Computed values

With SevenNet-0 (machine-learned potential), we obtain for In2CuSn [P-3m1] (remark: doubtful: it relaxed to a cell whose proportions differ from the given one's by over 8%) an elastic stiffness coefficient c11 of 40.55 GPa, an elastic stiffness coefficient c12 of 42.66 GPa, an elastic stiffness coefficient c13 of 43.69 GPa, an elastic stiffness coefficient c33 of 63.08 GPa and an elastic stiffness coefficient c44 of 0.84 GPa.
Calculations on PdBr2 [R-3m] with rev-vdW-DF2 (remark: doubtful: the cell is unstable against strain in DFT) yield an elastic stiffness coefficient c11 of 43.97 GPa, an elastic stiffness coefficient c12 of 38.89 GPa, an elastic stiffness coefficient c13 of 22.27 GPa, an elastic stiffness coefficient c33 of 43.36 GPa and an elastic stiffness coefficient c44 of -16.13 GPa.
Calculations on Na2NCl [P-6m2] with PET-MAD-S 1.6 (machine-learned potential) yield an elastic stiffness coefficient c11 of 25.03 GPa, an elastic stiffness coefficient c12 of 37.11 GPa, an elastic stiffness coefficient c13 of 4.46 GPa, an elastic stiffness coefficient c33 of 58.87 GPa and an elastic stiffness coefficient c44 of 9.83 GPa.
Calculations on Ga3NSb2 [I-4m2] with MACE-MPA-0 (machine-learned potential) (remark: doubtful: it relaxed to a cell whose proportions differ from the given one's by over 8%) yield an elastic stiffness coefficient c11 of 58.79 GPa, an elastic stiffness coefficient c12 of 63.10 GPa, an elastic stiffness coefficient c13 of 54.20 GPa, an elastic stiffness coefficient c33 of 93.83 GPa and an elastic stiffness coefficient c44 of 26.40 GPa.
Calculations on ErP2 [P6/mmm] with MACE-MPA-0 (machine-learned potential) yield an elastic stiffness coefficient c11 of 95.95 GPa, an elastic stiffness coefficient c12 of 108.9 GPa, an elastic stiffness coefficient c13 of 48.63 GPa, an elastic stiffness coefficient c33 of 228.3 GPa and an elastic stiffness coefficient c44 of 38.23 GPa.
With PET-OMat-S (machine-learned potential), we obtain for Ni2MnTl [Fm-3m] an elastic stiffness coefficient c11 of 113.1 GPa, an elastic stiffness coefficient c12 of 122.9 GPa and an elastic stiffness coefficient c44 of 60.58 GPa.
Calculations on TiGe [F-43m] with LDA (remark: doubtful: the cell is unstable against strain in DFT) yield an elastic stiffness coefficient c11 of 57.38 GPa, an elastic stiffness coefficient c12 of 76.60 GPa and an elastic stiffness coefficient c44 of -20.11 GPa.
With MACE-MPA-0 (machine-learned potential), we obtain for germanium monoxide [R-3m] (on the lattice of NiO) an elastic stiffness coefficient c11 of -18.42 GPa, an elastic stiffness coefficient c12 of 171.0 GPa and an elastic stiffness coefficient c44 of -37.18 GPa.
Calculations on CoAl3 [P-6m2] with PET-OMat-S (machine-learned potential) yield an elastic stiffness coefficient c11 of 139.2 GPa, an elastic stiffness coefficient c12 of 77.58 GPa, an elastic stiffness coefficient c13 of 63.34 GPa, an elastic stiffness coefficient c33 of 142.5 GPa and an elastic stiffness coefficient c44 of -12.60 GPa.
Calculations on Cu3Bi [Fm-3m] with PBEsol (remark: doubtful: the cell is unstable against strain in DFT) yield an elastic stiffness coefficient c11 of 86.79 GPa, an elastic stiffness coefficient c12 of 113.4 GPa and an elastic stiffness coefficient c44 of -22.29 GPa.
Calculations on TiSi2 [Fm-3m] with MACE-MPA-0 (machine-learned potential) (remark: doubtful: the cell is unstable against strain in DFT) yield an elastic stiffness coefficient c11 of -16.86 GPa, an elastic stiffness coefficient c12 of 104.6 GPa and an elastic stiffness coefficient c44 of -113.9 GPa.
With MACE-MPA-0 (machine-learned potential), we obtain for Nb3CO2 [P-3m1] an elastic stiffness coefficient c11 of 272.3 GPa, an elastic stiffness coefficient c12 of 175.7 GPa, an elastic stiffness coefficient c13 of 179.2 GPa, an elastic stiffness coefficient c33 of 243.3 GPa and an elastic stiffness coefficient c44 of -92.63 GPa.